DFT results

Crystal  Space group  System  Theory  Remark  Result
reaction [Al(H$_2$O)$_6$]³⁺ + H$_2$P$_2$O$_7$²⁻ ⇌ [Al(H$_2$P$_2$O$_7$)(H$_2$O)$_5$]⁺ + H$_2$O in aqueous solution  -  ligand, in any protonation state: pyrophosphate  r2SCAN-D4/SMD//B3LYP-D4 with no outer waters  the same calculation in ωB97M-V/SMD missed its lab check; the method's mean absolute error on like measurements is 8.8 log units  decadic logarithm of the complexation constant at 25 °C 18.8
a free-standing (101) film of 4 cation layers cut from rutile (P42/mnm) TiO2  -  bare  LDA on r2SCAN+rVV10 geometries  not checked against measurements; these methods wrongly put other TiO2 phases below rutile  relative energy with respect to the bulk rutile phase (P42/mnm) 521.9 meV per cation
amorphous indium gallium zinc oxide with an atomic ratio of In:Ga:Zn = 1:3:2  -  Zn atom (bonded to 5 O; to 4 O without the defect; 3.33 Å from the defect) at an O vacancy (charge 0; the missing O was bonded to 3 Ga; nearest metals Ga at 1.4 Å, Ga at 1.6 Å, Ga at 3.3 Å, Zn at 3.3 Å and Zn at 3.3 Å)  LAK on r2SCAN geometries  such values missed their lab check; a learned potential made the glass  zinc-67 quadrupolar coupling C_Q 28.6 MHz
zirconium–barium neutral-atom pair in isolation  -  pair energy minus the sum of the isolated-atom energies, lowest state found  scalar-relativistic ωB97M-V  not checked against measurements  interaction potential at an internuclear distance of 0.8 Å 638.8 eV; interaction potential at an internuclear distance of 0.9 Å 412.1 eV; interaction potential at an internuclear distance of 1 Å 275.1 eV; interaction potential at an internuclear distance of 1.1 Å 186.5 eV; interaction potential at an internuclear distance of 1.2 Å 127.0 eV; interaction potential at an internuclear distance of 1.3 Å 87.38 eV
monoclinic ZrO2  P21/c  interstitial F next to interstitial H, charge +1, C1 symmetry, local vibrational mode: the highest of 2, mainly a stretch of O-H  r2SCAN  the neighbours' giving way would lower it by roughly 2%  1D anharmonic fundamental frequency along this mode 3388 cm-1; first overtone ν$_{02}$ (anharmonic) 6575 cm-1; anharmonically corrected fundamental band position after H-to-D exchange 2504 cm-1; frequency ratio r = ω_H/ω$_D$ including anharmonicity 1.353; relative anharmonic shift from the harmonic wavenumber -5.4 %
the gas-phase ion-pair formation e⁻ + GeHMeCl2 → GeMeCl2⁺ + H⁻ + e⁻  -  -  ωB97M-V//ωB97X-D3(BJ)  not checked against measurements  thermodynamic threshold energy at 0 K 10.27 eV
amorphous InGaZnO$_4$ cooled from the melt at 270 K/ps  -  O atom (neighbours Ga at 2.06 Å (which has 5 O), Zn at 2.12 Å (4 O), In at 2.22 Å (5 O), In at 2.41 Å (4 O), In at 2.55 Å (5 O); 5.05 Å from the defect) at an O vacancy holding one H (charge 0; as H on metal; the missing O was bonded to 1 In, 1 Ga and 1 Zn; nearest metals Zn at 1.4 Å, Ga at 2.0 Å, In at 3.0 Å, In at 3.2 Å and Ga at 3.3 Å)  r2SCAN  not checked against measurements; a learned potential made the glass; it may ionize in a larger cell; this form is never the stable one in HSE06  ¹⁷O a$_{iso}$ -87.0 MHz; smallest-magnitude principal value of the ¹⁷O hyperfine tensor -71.0 MHz; ¹⁷O hyperfine tensor eigenvalue of second-largest magnitude -71.0 MHz; ¹⁷O hyperfine tensor eigenvalue of greatest magnitude -119 MHz
gaseous AlCl(OtBu)⁻  -  singlet, anion of: (tert-butoxo)chloroaluminium  ωB97X-D3(BJ)  -  distance between the aluminum and chlorine atoms 2.351 Å; distance between the aluminum and oxygen atoms 1.759 Å; Cl-Al-O bond angle 101 deg
the gas-phase dissociative ionization e⁻ + HfCl3(NiPr2) → HfCl3 + NiPr2⁺ (rearranged) + 2 e⁻  -  -  ωB97M-V//ωB97X-D3(BJ)  not checked against measurements  thermodynamic threshold energy at 0 K 9.43 eV
the aqueous cleavage of the Si-Si bond of Si(SiH3)2(OH)-SiH3 (a cluster model of silicon) by HF2⁻  -  4 further explicit waters, etchant at 1 mol/L, associative path  ωB97M-V/C-PCM//B3LYP-D4  this method missed its lab check  complexation free energy at 25 °C (reactant complex minus separated reactants) 19.8 kJ/mol; free energy of activation from the separated reactants to the first transition state at 25 °C (Si–F bond formation with 2 hydrogen transfers) 51.0 kJ/mol; G$_{rel}$ of the 1st intermediate (adduct, T = 25 °C, referenced to separated reactants) 34.4 kJ/mol; Gibbs free energy change at 25 °C from the separated reactants to the second intermediate, with the bond broken and a new group bonded to the central atom 63.4 kJ/mol; ΔG‡ of TS3 (step with 2 H transfers) with respect to the separated reactants at 25 °C 70.7 kJ/mol; Gibbs energy ΔG of the post-reactive complex relative to the reactants at infinite separation (25 °C) -91.0 kJ/mol
Si (Fd-3m) with Al on 3.12% of the Si sites (1.5×10²¹ cm⁻³)  -  periodic array of neutral dopants, at the undoped r2SCAN lattice, no spin-orbit coupling  r2SCAN  not checked against measurements  E$_V$(doped) − E$_V$(undoped) with the host cores aligned 0.200 eV; remaining spectral weight at the top of the valence band 92 %; percentage contribution of aluminum to the valence band maximum (VBM) 5.0 %; doping-induced conduction band edge shift (aligned at the host cores) 0.102 eV; spectral weight P$_{Km}$(k) of the conduction band edge state 98 %; Al-projected weight of the conduction-band edge 2.1 %
shorted metal-ferroelectric-metal structure of Pca2_1 Hf$_{0.5}$Zr$_{0.5}$O$_2$(001) with Mo(110) as top and bottom electrodes  -  8 cation planes thick, ordered alloy, bcc Mo strained to fit the film, abrupt single-domain model, polarization counted from cubic fluorite, with 1/2 O added for each outermost cation at its top interface, polarized toward the top interface, at the interface that the polarization points toward  r2SCAN+rVV10  not checked against measurements  interface distance d from the film's terminal cations to the electrode's first atomic layer 2.70 Å; Δz$_{buckling}$ (first electrode layer) 0.32 Å; net Bader charge on the half of the electrode adjacent to the interface 3.63 e/nm²; average net Bader charge of the outermost O in the film -1.25 e; maximum height of the film's O atoms above its outermost cation plane 1.33 Å
Hf$_{0.5}$Zr$_{0.5}$O$_2$:Si (polar orthorhombic, Pca2_1) with Si on 6.25% of cation sites and 1.56% of O sites vacant, the vacancies uncompensated  -  zero external stress, one Hf$_{15}$Zr$_{15}$Si$_2$O$_{63}$ SQS supercell, one domain, index 1 for the long axis and 3 for the polar axis, pointing along P relative to fluorite  HSE06  not checked against measurements; the polar phase is strongly distorted  effective piezoelectric coefficient d33,f of a clamped film along c -15.24 pm/V
gaseous Zn(CF3)2⁻  -  doublet, anion of: bis(trifluoromethyl)zinc  ωB97X-D3(BJ)  -  central atom–ligand distance d(Zn–C) 2.100 Å; C–Zn–C angle 115 deg
silicon–xenon neutral-atom pair in isolation  -  for the lowest-energy unrestricted determinant found  scalar-relativistic r2SCAN  -  2M_S at R = 2 Å 2; 2M_S at R = 2.2 Å 2; 2M_S at R = 2.4 Å 2; 2M_S at R = 2.6 Å 2; 2M_S at R = 2.8 Å 2
non-defective In–O linkage near the a-SiO$_2$/a-InGaZnO$_4$ heterointerface (model 2)  -  0.4 Å into the amorphous SiO2 from interface 1, total charge 0, reaction: among the atoms of In-O + H2, a step that breaks H-H and forms In-H and O-H  HSE06  one path at one site in one model; a more direct path may be much lower; not checked against measurements  forward activation energy 1.57 eV; reverse activation energy 0.33 eV
bare NiSi(010), in the setting Pnma, whose b is the shortest axis  -  intact adsorbed GaMe3, coverage 0.89 per nm²  r2SCAN on r2SCAN+rVV10 geometries  the thin slab distorts; the surface is metastable, as it has a lower form; at best metastable, as a reacted form is lower  Φ (with adsorbate) 4.50 eV
gas-phase MoCl$_4$ + SiH$_2$I$_2$ ligand-exchange product complex before dissociation into MoCl$_3$I and SiH$_2$ClI  -  spin triplet  PBE0-D3(BJ)//ωB97X-D3(BJ)  not checked against measurements  298 K enthalpy referenced to the isolated reactants -31.9 kJ/mol
4H-SiC  -  N$_{C}$-O$_{i}$ pair, 4H polytype, charge 0, spin 1/2, on the quasi-cubic site of C, about Cs symmetry, nucleus: O with 1 C at 1.41 Å and 2 Si at 1.62 to 2.07 Å, part of the defect, 1.62 Å from the atom with the most spin  DD-PBE0 on HSE06 geometries  this charge is never the stable one  isotropic ¹⁷O hyperfine constant A$_{iso}$ -16.0 MHz; anisotropic ¹⁷O hyperfine coupling constant b (A∥ = a + 2b) -0.20 MHz; ¹⁷O C$_Q$ -8.73 MHz; Voronoi atomic spin population ρ 0.006 electrons
wurtzite Al0.75Sc0.25N with Mg on 12.5% of the cation sites and compensating vacancies on 4.17% of the N sites  -  stress-free, one quasi-random Al30Sc12Mg6N46 cell, single domain  LDA  not checked against measurements  piezoelectric coefficient e$_{33}$ 2.80 C/m²; piezoelectric coefficient e$_{31}$ -0.70 C/m²; piezoelectric coefficient e$_{15}$ -0.24 C/m²; e$_{31}$,eff of a substrate-clamped thin film -2.73 C/m²
free-standing (112) slab of tetragonal (P42/nmc) Hf$_{0.5}$Zr$_{0.5}$O$_2$ with 8 cation layers  -  indices in the a, b, c = 3.6, 3.6, 5.2 Å setting, Hf/Zr alternating plane by plane, after adsorption of 1 HF per side per 37 Å² cell  r2SCAN+rVV10  not checked against measurements; it may have no barrier to the lower form; sensitive to the arrangement of H; only metastable  effective CN in cation plane 1, counted from the surface of higher vacuum energy 5.6; effective CN in cation plane 2, counted from the surface of higher vacuum energy 6.0; effective CN in cation plane 3, counted from the surface of higher vacuum energy 6.9; effective CN in cation plane 4, counted from the surface of higher vacuum energy 6.4; effective CN in cation plane 5, counted from the surface of higher vacuum energy 6.5; effective CN in cation plane 6, counted from the surface of higher vacuum energy 7.0
AlBr$_3$* on Mo(111)  -  -  r2SCAN+rVV10//rev-vdW-DF2  the same calculation in rev-vdW-DF2 missed its lab check; some starts fell apart, so it may be short-lived  energy of adsorption (negative = exothermic) -4.63 eV; formation energy (reference species: Al(s), HBr(g), H$_2$(g)) -7.75 eV
IrAl  Pm$\bar{3}$m  unsupported Ø 1.47 nm nanowire with [100] axial orientation, made, Al$_{19}$Ir$_{19}$ per period, 38 atoms in total  PBEsol + non-self-consistent spin-orbit coupling on rescaled r2SCAN geometries  -  N(E$_F$) 0.377 states/(eV atom)
an isolated pair of neutral Cl and Bi atoms  -  lowest electronic state found  scalar-relativistic r2SCAN  -  E$_{HOMO}$ at R = 0.7 Å -3.53 eV; E$_{HOMO}$ at R = 0.8 Å -3.47 eV; E$_{HOMO}$ at R = 0.9 Å -3.51 eV; E$_{HOMO}$ at R = 1 Å -3.61 eV; E$_{HOMO}$ at R = 1.1 Å -3.73 eV; E$_{HOMO}$ at R = 1.2 Å -3.83 eV